Relaxed structures from a DFT study of interstitial C near the interface of nitrided SiO2 on 4H-SiC(11-20)

They can include metastable forms and reference structures, such as a clean host or a free molecule. Learned potentials proposed many of the starting structures, and made any amorphous part.

A periodic cell (C69H4N12O60Si107, charge -1, net moment 1 μB), relaxed in r2SCAN:
252
Lattice="10.6618 0 0 0 10.0772 0 0.2082 1.0451 27.3764" pbc="T T T"
Si 2.694 0.18 0.615
C 2.762 2.124 0.577
Si 1.006 2.879 0.642
Si 10.11 5.398 0.609
Si 6.183 7.922 0.56
C 6.284 9.773 0.642
Si 8.025 0.412 0.7
Si 6.289 2.845 0.764
N 1.011 4.646 0.803
N 6.266 4.593 0.761
Si 4.64 5.298 0.808
N 10.144 7.145 0.833
Si 1.044 7.852 0.766
N 1.066 9.616 0.842
N 7.88 2.157 0.866
N 4.664 7.053 0.925
Si 7.418 5.455 1.744
C 7.386 7.311 1.736
C 9.069 4.657 1.972
Si 9.06 7.862 2.049
C 0.075 2.137 2.122
Si 8.937 2.783 2.132
C 3.648 9.648 2.146
C 9.01 9.745 2.119
Si 5.412 0.238 2.217
Si 0.114 0.255 2.156
C 5.372 2.14 2.243
Si 3.613 2.736 2.223
Si 1.868 5.27 2.212
C 1.915 7.15 2.235
Si 3.688 7.739 2.247
C 3.627 4.629 2.256
C 6.663 5.563 3.305
Si 6.366 7.441 3.635
Si 2.729 0.199 3.72
Si 8.061 0.215 3.706
C 2.698 2.103 3.738
C 8.067 2.151 3.721
Si 0.923 2.751 3.723
C 0.918 4.644 3.74
Si 9.784 5.29 3.67
C 9.802 7.191 3.697
Si 0.948 7.779 3.75
C 6.309 9.601 3.706
C 0.943 9.676 3.736
Si 6.248 2.706 3.804
C 4.47 7.131 3.816
Si 4.378 5.243 3.879
C 6.063 4.522 4.08
Si 0.05 0.223 5.276
C 0.041 2.119 5.274
C 5.356 2.06 5.32
Si 3.579 2.713 5.305
Si 8.923 2.748 5.272
C 8.909 4.634 5.254
Si 1.759 5.254 5.316
C 1.804 7.151 5.306
Si 3.596 7.774 5.309
Si 8.924 7.782 5.271
C 3.6 9.656 5.282
C 8.938 9.674 5.269
Si 5.402 10.237 5.253
C 3.495 4.599 5.378
Si 7.133 5.266 5.406
C 7.175 7.156 5.363
C 2.687 2.101 6.849
C 8.031 2.117 6.827
Si 0.913 2.735 6.826
Si 6.244 2.725 6.842
Si 9.787 5.262 6.816
C 9.813 7.156 6.825
Si 0.922 7.777 6.83
Si 6.262 7.783 6.84
C 0.928 9.666 6.835
C 6.261 9.661 6.834
Si 2.707 10.289 6.824
Si 8.038 10.296 6.809
C 0.884 4.622 6.853
C 6.239 4.611 6.931
Si 4.46 5.249 6.864
C 4.48 7.148 6.856
C 5.353 2.109 8.383
C 10.686 2.111 8.373
Si 3.578 2.734 8.383
Si 8.909 2.738 8.368
C 3.569 4.623 8.402
C 8.904 4.627 8.375
Si 1.794 5.255 8.373
Si 7.13 5.258 8.417
C 1.813 7.151 8.371
C 7.144 7.15 8.389
Si 3.591 7.772 8.38
Si 8.918 7.774 8.357
C 3.588 9.662 8.378
C 8.922 9.665 8.365
Si 5.366 10.296 8.357
Si 10.697 10.295 8.373
C 2.685 2.112 9.935
C 8.017 2.115 9.921
Si 0.905 2.732 9.911
Si 6.238 2.741 9.909
C 0.909 4.621 9.917
C 6.242 4.628 9.95
Si 4.469 5.258 9.923
Si 9.796 5.254 9.906
C 4.485 7.155 9.929
C 9.815 7.15 9.901
Si 0.931 7.773 9.9
Si 6.263 7.779 9.907
C 0.924 9.663 9.934
C 6.255 9.667 9.899
Si 2.7 10.293 9.918
Si 8.033 10.297 9.901
C 5.356 2.126 11.445
Si 1.807 5.247 11.441
C 1.825 7.155 11.431
C 7.155 7.163 11.443
Si 8.941 7.78 11.432
Si 5.375 10.303 11.423
C 10.679 2.109 11.455
Si 3.567 2.744 11.471
Si 8.895 2.727 11.468
C 3.591 4.636 11.463
C 8.898 4.621 11.462
Si 7.125 5.266 11.464
Si 3.606 7.779 11.462
C 3.587 9.676 11.473
C 8.917 9.672 11.452
Si 10.694 10.289 11.48
Si 0.866 2.704 13.019
Si 6.226 2.754 12.994
C 0.907 4.608 12.992
C 6.242 4.643 13.043
Si 4.457 5.271 13.015
Si 9.821 5.265 12.965
C 4.531 7.154 13.036
C 9.866 7.152 12.97
Si 0.973 7.77 12.983
Si 6.297 7.78 12.992
C 6.269 9.674 12.967
Si 2.683 10.319 13.017
Si 8.046 10.28 13.016
C 2.64 2.126 13.06
C 7.994 2.108 13.053
C 0.928 9.659 13.09
N 10.55 1.99 14.336
N 5.2 2.127 14.277
N 3.468 4.609 14.336
N 1.991 7.09 14.257
N 7.301 7.124 14.299
Si 1.86 5.353 14.42
Si 8.916 7.8 14.446
N 8.987 9.562 14.359
Si 5.325 10.442 14.381
Si 8.966 2.749 14.544
Si 3.619 2.857 14.483
Si 7.221 5.364 14.477
Si 3.567 7.806 14.492
C 3.629 9.671 14.499
C 8.976 4.652 14.555
Si 10.573 10.316 14.564
H 3.119 10.027 15.404
O 6.336 10.115 15.591
O 0.899 5.136 15.742
H 8.39 2.258 15.817
O 6.448 4.914 15.825
O 9.625 7.094 15.76
Si 9.959 5.482 15.918
O 4.164 7.313 15.926
O 3.131 2.51 16.02
O 0.416 9.899 16.088
O 4.143 4.683 17.147
Si 5.727 5.047 17.241
Si 6.395 10.019 17.169
Si 3.326 3.318 17.427
O 9.525 5.028 17.411
Si 4.638 7.594 17.44
O 5.146 9.114 17.637
O 7.783 9.352 17.588
Si 0.522 9.978 17.714
O 6.403 1.412 17.788
O 5.838 6.562 17.777
O 0.387 1.446 18.146
O 1.893 3.582 18.097
O 1.956 9.437 18.231
O 6.398 4.002 18.265
O 4.213 2.504 18.526
O 3.435 7.345 18.49
O 10.083 9.145 18.581
Si 5.822 2.568 18.726
Si 0.944 2.664 19.033
Si 9.874 5.022 18.986
Si 8.528 9.289 19.014
O 0.433 6.055 19.293
Si 2.742 8.538 19.329
O 10.324 3.544 19.466
O 7.875 8.032 19.789
O 8.615 5.499 19.892
O 8.276 10.601 19.943
O 3.917 9.389 20.033
O 6.312 2.347 20.232
O 1.823 2.166 20.289
O 1.775 7.943 20.483
Si 0.66 6.808 20.715
Si 8.43 6.87 20.756
Si 7.218 1.221 20.963
O 9.898 7.42 21.2
O 6.148 10.16 21.427
Si 4.56 9.808 21.451
Si 2.369 1.858 21.767
O 3.774 1.077 21.853
O 1.05 5.736 21.868
O 7.472 6.614 22.014
O 8.076 1.985 22.108
O 1.209 0.977 22.479
O 4.29 8.575 22.461
O 2.648 3.196 22.638
O 9.685 4.165 22.607
O 7.013 4.224 22.949
Si 8.351 3.302 23.026
Si 0.183 5.203 23.137
Si 6.857 5.806 23.292
O 5.321 6.321 23.54
Si 4.976 7.912 23.768
O 6.449 8.563 23.847
O 10.177 6.443 23.903
Si 1.05 10.859 24.08
Si 2.305 3.435 24.208
O 1.191 4.59 24.229
O 10.158 10.709 24.41
O 8.66 2.818 24.544
O 1.96 9.627 24.54
O 7.722 6.009 24.653
O 1.631 2.1 24.819
O 7.569 10.58 24.868
O 3.583 3.793 25.104
Si 9.124 6.713 25.087
O 4.085 8.292 25.071
O 8.854 8.304 25.062
Si 7.395 8.996 25.064
Si 8.916 1.342 25.151
Si 2.94 9.218 25.765
O 6.657 8.522 26.396
O 9.651 6.162 26.508
Si 4.056 4.011 26.641
O 3.468 10.54 26.602
O 9.158 1.286 26.734
O 5.599 3.464 26.814
H 0.463 3.625 26.783
O 2.026 8.383 26.798
O 4.118 5.632 26.887
H 5.951 1.189 27.18

A periodic cell (C69H4N12O60Si107, charge -1, net moment 1 μB), relaxed in r2SCAN:
252
Lattice="10.6618 0 0 0 10.0772 0 0.2082 1.0451 27.3764" pbc="T T T"
Si 2.614 0.217 0.546
C 2.708 2.147 0.507
Si 0.948 2.897 0.623
Si 8.015 0.401 0.736
Si 9.954 5.387 0.684
Si 6.198 7.808 0.726
C 6.31 9.681 0.694
Si 6.265 2.864 0.794
N 0.882 4.652 0.842
Si 4.582 5.304 0.822
Si 0.935 7.84 0.752
N 1.001 9.608 0.82
N 7.855 2.156 0.91
N 6.203 4.618 0.918
N 4.603 7.064 0.942
N 10.017 7.135 0.869
C 0.06 2.129 2.12
C 8.945 4.665 2.117
C 7.25 7.172 2.114
C 8.985 9.694 2.141
C 3.58 9.762 2.057
Si 0.086 0.237 2.156
Si 5.384 0.255 2.193
C 5.355 2.124 2.235
Si 3.571 2.688 2.169
Si 8.93 2.777 2.173
C 3.56 4.554 2.197
Si 1.832 5.266 2.203
Si 7.16 5.276 2.231
C 1.868 7.151 2.197
Si 8.991 7.798 2.155
Si 3.582 7.893 2.156
Si 2.709 0.231 3.702
Si 8.117 0.236 3.727
C 2.688 2.112 3.722
C 8.139 2.103 3.746
Si 0.925 2.755 3.718
C 0.936 4.648 3.745
Si 9.823 5.284 3.722
C 5.035 6.517 3.721
C 9.833 7.183 3.738
Si 0.958 7.784 3.746
Si 6.305 7.796 3.709
C 0.94 9.679 3.732
C 6.346 9.729 3.718
Si 6.344 2.646 3.762
C 6.397 4.456 3.768
Si 4.552 4.884 3.768
C 4.361 7.76 3.765
Si 0.068 0.234 5.281
Si 5.397 0.218 5.261
C 0.068 2.13 5.281
C 5.387 2.103 5.292
Si 3.585 2.686 5.301
Si 8.958 2.758 5.283
C 3.574 4.547 5.321
C 8.952 4.646 5.277
Si 1.833 5.261 5.28
Si 7.16 5.263 5.266
C 1.812 7.163 5.304
C 7.199 7.175 5.281
Si 8.954 7.792 5.284
Si 3.527 7.928 5.329
C 8.963 9.676 5.284
C 3.569 9.789 5.317
Si 2.698 0.27 6.85
C 8.049 2.132 6.823
Si 0.936 2.764 6.825
Si 6.267 2.756 6.81
C 0.939 4.646 6.829
C 6.266 4.648 6.82
Si 4.487 5.277 6.793
Si 9.829 5.279 6.813
C 4.48 7.182 6.799
C 9.828 7.168 6.833
Si 0.932 7.789 6.829
Si 6.274 7.788 6.784
C 0.938 9.681 6.84
C 6.274 9.674 6.811
Si 8.051 10.31 6.806
C 2.696 2.135 6.864
Si 7.154 5.28 8.347
C 7.154 7.17 8.346
Si 8.93 7.792 8.349
Si 5.383 10.316 8.339
C 5.377 2.135 8.355
C 10.703 2.131 8.365
Si 3.602 2.769 8.371
Si 8.928 2.756 8.361
C 8.93 4.644 8.358
C 3.607 4.656 8.361
Si 1.829 5.277 8.355
C 1.834 7.171 8.361
Si 3.61 7.796 8.352
C 3.604 9.686 8.371
C 8.933 9.683 8.362
Si 10.707 10.314 8.369
C 2.707 2.136 9.921
C 8.036 2.133 9.911
Si 0.926 2.752 9.9
Si 6.26 2.761 9.884
C 0.933 4.641 9.898
C 6.268 4.649 9.897
Si 4.494 5.283 9.889
Si 9.816 5.273 9.891
C 4.504 7.178 9.903
C 9.831 7.169 9.889
Si 0.949 7.793 9.887
Si 6.279 7.798 9.876
C 0.941 9.684 9.926
C 6.271 9.687 9.881
Si 2.719 10.315 9.91
Si 8.048 10.316 9.893
C 5.376 2.147 11.424
C 10.698 2.128 11.444
C 8.918 4.639 11.445
C 3.614 4.657 11.435
Si 1.827 5.266 11.423
Si 7.145 5.285 11.428
C 1.843 7.174 11.417
C 7.171 7.181 11.415
Si 3.624 7.798 11.441
Si 8.959 7.798 11.419
C 8.934 9.69 11.442
Si 5.393 10.322 11.407
Si 8.913 2.745 11.456
Si 3.587 2.765 11.454
C 3.605 9.695 11.461
Si 10.711 10.307 11.471
C 2.66 2.144 13.043
C 8.013 2.125 13.041
Si 0.884 2.721 13.008
Si 6.245 2.77 12.975
C 0.925 4.625 12.976
C 6.26 4.66 13.014
Si 4.475 5.289 12.991
Si 9.838 5.282 12.951
C 4.548 7.172 13.015
C 9.883 7.169 12.957
Si 0.99 7.788 12.969
Si 6.314 7.797 12.968
C 6.287 9.692 12.951
Si 2.7 10.336 13.004
Si 8.065 10.297 13.005
C 0.945 9.676 13.08
N 2.008 7.106 14.242
N 10.569 2.005 14.328
N 5.219 2.143 14.259
N 3.487 4.626 14.314
N 7.317 7.139 14.275
N 9.003 9.579 14.35
Si 1.876 5.37 14.406
Si 8.931 7.816 14.431
Si 5.342 10.456 14.366
Si 8.984 2.764 14.533
Si 3.637 2.873 14.465
C 8.991 4.668 14.543
Si 7.235 5.38 14.456
Si 3.584 7.821 14.474
C 3.646 9.686 14.484
Si 10.592 10.329 14.559
H 3.137 10.041 15.391
O 6.343 10.118 15.582
O 0.913 5.154 15.729
O 9.636 7.111 15.748
H 8.406 2.274 15.805
O 6.455 4.932 15.805
Si 9.972 5.499 15.909
O 4.175 7.321 15.909
O 3.14 2.523 15.998
O 0.432 9.902 16.083
O 4.148 4.688 17.13
Si 5.732 5.053 17.223
Si 6.391 10.018 17.16
Si 3.329 3.325 17.41
O 9.534 5.055 17.406
Si 4.633 7.598 17.428
O 5.135 9.12 17.628
O 7.772 9.341 17.587
Si 0.525 9.977 17.713
O 6.407 1.413 17.777
O 5.835 6.567 17.767
O 0.386 1.448 18.131
O 1.894 3.583 18.08
O 6.401 4.002 18.246
O 1.95 9.438 18.259
O 4.214 2.508 18.507
O 3.424 7.341 18.469
O 10.076 9.149 18.573
Si 5.823 2.569 18.712
Si 0.942 2.667 19.015
Si 9.87 5.028 18.985
Si 8.521 9.285 19.01
O 0.429 6.053 19.309
Si 2.74 8.518 19.338
O 10.319 3.545 19.447
O 7.878 8.026 19.791
O 8.614 5.498 19.903
O 8.26 10.594 19.94
O 3.932 9.336 20.055
O 6.301 2.338 20.221
O 1.817 2.166 20.273
O 1.78 7.918 20.498
Si 0.652 6.796 20.737
Si 8.425 6.87 20.768
Si 7.202 1.213 20.962
O 9.893 7.417 21.219
O 6.139 10.156 21.447
Si 4.553 9.788 21.473
O 3.741 1.049 21.846
Si 2.348 1.85 21.754
O 1.023 5.719 21.892
O 7.459 6.628 22.027
O 8.054 1.97 22.113
O 1.167 0.995 22.466
O 4.303 8.581 22.514
O 2.65 3.187 22.619
O 9.677 4.122 22.638
O 6.998 4.224 22.927
Si 8.322 3.284 23.038
Si 10.832 5.166 23.163
Si 6.836 5.8 23.292
O 5.299 6.311 23.541
Si 4.942 7.89 23.829
O 10.161 6.379 23.962
O 6.398 8.538 24.025
Si 1.023 10.86 24.067
Si 2.325 3.416 24.193
O 1.199 4.558 24.237
O 10.134 10.74 24.431
O 1.909 9.597 24.497
O 8.576 2.793 24.563
O 7.686 5.984 24.663
O 1.662 2.075 24.808
O 7.556 10.528 24.995
O 3.612 3.795 25.071
Si 9.09 6.666 25.125
O 4.005 8.237 25.108
O 8.868 8.264 25.059
Si 8.887 1.338 25.196
Si 7.41 8.94 25.199
Si 2.85 9.186 25.753
Si 4.049 4.041 26.614
O 9.541 6.116 26.572
O 6.838 8.402 26.596
O 3.387 10.514 26.571
O 9.162 1.324 26.774
O 5.597 3.509 26.824
H 0.392 3.633 26.775
O 4.122 5.666 26.849
O 1.891 8.375 26.767
H 5.978 11.073 27.182

A periodic cell (C69H4N12O60Si107, charge -1, net moment 1 μB), relaxed in r2SCAN:
252
Lattice="10.6618 0 0 0 10.0772 0 0.2082 1.0451 27.3764" pbc="T T T"
C 2.764 2.07 0.495
Si 2.674 0.149 0.567
Si 1.019 2.856 0.62
Si 8.066 0.372 0.703
Si 6.327 2.817 0.7
Si 4.664 5.252 0.654
Si 10.06 5.362 0.671
Si 6.237 7.789 0.681
C 6.361 9.643 0.651
N 7.919 2.125 0.849
N 6.301 4.585 0.754
Si 0.989 7.816 0.779
N 1.047 9.576 0.84
N 0.99 4.623 0.853
N 4.668 7.009 0.895
N 10.066 7.115 0.891
C 3.729 4.532 2.049
Si 5.424 0.216 2.141
C 5.415 2.049 2.121
C 0.086 2.118 2.11
Si 8.949 2.758 2.146
C 9.014 4.653 2.067
Si 7.248 5.268 2.063
C 7.241 7.161 2.12
C 3.655 9.636 2.103
C 9.003 9.684 2.137
Si 0.115 0.23 2.154
Si 3.674 2.693 2.154
Si 1.939 5.239 2.22
C 1.923 7.127 2.231
Si 3.681 7.727 2.203
Si 9.018 7.787 2.161
C 4.719 4.314 3.252
C 6.358 4.582 3.518
Si 2.745 0.238 3.691
Si 8.102 0.255 3.71
C 2.724 2.132 3.686
C 8.085 2.131 3.71
Si 6.228 2.749 3.659
Si 0.953 2.755 3.705
Si 9.839 5.278 3.702
C 9.85 7.182 3.74
Si 6.328 7.825 3.724
C 0.965 9.689 3.73
C 6.317 9.702 3.705
C 0.978 4.652 3.758
C 4.518 7.296 3.82
Si 0.977 7.796 3.75
Si 4.569 5.564 4.402
Si 3.638 2.846 5.204
Si 8.928 2.771 5.246
C 8.886 4.664 5.232
Si 7.043 5.297 5.221
Si 0.071 0.256 5.269
Si 5.408 0.275 5.251
C 0.058 2.15 5.259
C 5.403 2.165 5.259
Si 1.762 5.311 5.349
C 1.828 7.209 5.309
C 7.178 7.192 5.267
Si 8.955 7.804 5.273
Si 3.596 7.894 5.335
C 8.959 9.692 5.267
C 3.613 9.751 5.279
C 3.452 4.696 5.564
Si 2.716 0.301 6.817
Si 8.059 0.259 6.8
C 2.719 2.181 6.805
C 8.052 2.152 6.811
Si 0.935 2.783 6.806
Si 6.271 2.776 6.804
C 6.252 4.654 6.844
Si 9.766 5.291 6.807
C 9.819 7.189 6.825
Si 0.932 7.825 6.831
Si 6.277 7.82 6.807
C 0.944 9.714 6.831
C 6.279 9.708 6.803
C 0.862 4.669 6.857
Si 4.472 5.313 6.944
C 4.494 7.216 6.863
C 5.371 2.157 8.348
Si 5.381 10.342 8.338
C 10.705 2.154 8.36
Si 3.591 2.786 8.361
Si 8.925 2.775 8.353
C 8.908 4.663 8.367
Si 1.8 5.296 8.375
Si 7.144 5.292 8.361
C 1.825 7.195 8.366
C 7.158 7.19 8.352
Si 3.599 7.833 8.384
Si 8.932 7.814 8.352
C 3.599 9.721 8.367
C 8.937 9.704 8.357
Si 10.712 10.34 8.366
C 3.58 4.671 8.456
C 2.699 2.155 9.922
C 8.031 2.153 9.907
Si 0.919 2.772 9.902
Si 6.252 2.782 9.882
C 0.915 4.661 9.916
C 6.253 4.672 9.913
Si 4.479 5.301 9.945
Si 9.803 5.291 9.898
C 4.497 7.2 9.925
C 9.825 7.188 9.893
Si 0.942 7.813 9.895
Si 6.275 7.819 9.884
C 0.937 9.703 9.926
C 6.269 9.707 9.879
Si 2.713 10.341 9.911
Si 8.046 10.337 9.891
C 10.692 2.145 11.447
C 5.37 2.165 11.425
Si 1.817 5.283 11.44
Si 7.136 5.302 11.44
C 1.837 7.191 11.425
C 7.166 7.199 11.422
Si 8.953 7.815 11.424
C 8.93 9.707 11.443
Si 5.388 10.341 11.408
Si 3.58 2.783 11.461
Si 8.907 2.762 11.457
C 3.603 4.674 11.477
C 8.908 4.657 11.453
Si 3.618 7.819 11.458
C 3.6 9.715 11.464
Si 10.707 10.325 11.472
C 8.007 2.14 13.042
Si 0.878 2.736 13.013
Si 6.239 2.786 12.978
C 0.917 4.64 12.99
C 6.253 4.676 13.027
Si 4.467 5.304 13.02
Si 9.831 5.297 12.959
C 4.542 7.188 13.027
C 9.877 7.185 12.963
Si 0.985 7.802 12.977
Si 6.308 7.812 12.977
C 6.282 9.707 12.954
Si 8.06 10.312 13.007
Si 2.696 10.352 13.009
C 2.653 2.159 13.05
C 0.941 9.691 13.08
N 10.562 2.016 14.332
N 5.215 2.156 14.262
N 3.48 4.639 14.342
N 2.002 7.12 14.251
N 7.311 7.152 14.283
Si 1.869 5.383 14.421
Si 8.925 7.829 14.439
N 8.998 9.592 14.352
Si 5.338 10.47 14.37
Si 8.977 2.776 14.536
Si 3.632 2.885 14.475
C 8.986 4.68 14.549
Si 7.231 5.392 14.466
Si 3.579 7.836 14.483
C 3.641 9.701 14.49
Si 10.589 10.34 14.558
H 3.132 10.059 15.395
O 6.341 10.128 15.584
O 0.906 5.168 15.743
H 8.397 2.285 15.806
O 6.457 4.937 15.816
O 9.627 7.12 15.756
Si 9.965 5.508 15.916
O 4.181 7.325 15.908
O 3.146 2.52 16.009
O 0.442 9.895 16.073
O 4.155 4.683 17.148
Si 5.739 5.051 17.237
Si 6.397 10.015 17.162
Si 3.341 3.316 17.423
O 9.528 5.051 17.411
Si 4.639 7.597 17.427
O 5.138 9.121 17.628
O 7.772 9.321 17.585
Si 0.532 9.969 17.703
O 6.426 1.408 17.784
O 5.839 6.567 17.776
O 0.379 1.441 18.109
O 1.907 3.569 18.094
O 6.412 3.999 18.257
O 1.959 9.442 18.263
O 4.231 2.497 18.515
O 3.422 7.334 18.457
O 10.085 9.133 18.558
Si 5.839 2.562 18.72
Si 0.945 2.643 19.01
Si 9.881 5.014 18.985
Si 8.533 9.267 19.003
O 0.443 6.039 19.3
Si 2.748 8.511 19.334
O 10.33 3.53 19.447
O 7.901 8.009 19.796
O 8.631 5.48 19.913
O 8.278 10.579 19.93
O 3.952 9.309 20.053
O 6.322 2.324 20.228
O 1.815 2.101 20.255
O 1.794 7.906 20.494
Si 0.675 6.776 20.73
Si 8.45 6.854 20.774
Si 7.225 1.193 20.957
O 9.92 7.397 21.222
O 6.165 10.131 21.44
Si 4.581 9.758 21.469
Si 2.358 1.789 21.732
O 3.769 1.022 21.837
O 1.06 5.689 21.872
O 7.494 6.611 22.039
O 8.083 1.942 22.109
O 1.203 0.899 22.445
O 4.337 8.549 22.512
O 2.626 3.136 22.588
O 9.724 4.082 22.631
O 7.047 4.199 22.935
Si 8.366 3.252 23.035
Si 0.217 5.131 23.147
Si 6.883 5.774 23.304
O 5.343 6.276 23.549
Si 4.976 7.854 23.826
O 10.209 6.352 23.934
O 6.431 8.506 24.021
Si 1.042 10.791 24.047
Si 2.333 3.354 24.17
O 1.243 4.53 24.229
O 10.148 10.673 24.387
O 1.929 9.542 24.515
O 8.626 2.753 24.557
O 7.744 5.957 24.671
O 1.647 2.024 24.779
O 3.643 3.679 25.027
O 8.923 8.239 25.029
O 7.585 10.494 24.991
Si 9.156 6.642 25.111
O 4.04 8.196 25.108
Si 8.928 1.291 25.176
Si 7.461 8.903 25.178
Si 2.882 9.137 25.762
Si 4.088 3.957 26.564
O 9.653 6.114 26.551
O 6.922 8.344 26.584
O 3.433 10.455 26.581
O 5.648 3.443 26.744
O 4.18 5.602 26.703
O 9.224 1.26 26.752
H 0.443 3.639 26.773
O 1.934 8.332 26.793
H 6.023 11.056 27.15
